Simulation summary

Task: estimate the LAK on r2SCAN geometries result for an In atom (bonded to 4 O; to 5 O without the defect; 2.75 Å from the defect) at an O vacancy (charge +2; the missing O was bonded to 2 In, 1 Ga and 1 Zn; nearest metals Zn at 2.5 Å, In at 2.5 Å, Ga at 2.7 Å, In at 2.8 Å and Zn at 3.1 Å) in amorphous-phase InGaZnO<sub>4</sub> (remark: such values missed their lab check, which had only other elements; a learned potential made the glass).
Answer: quadrupole coupling constant C_Q of ¹¹⁵In -131 MHz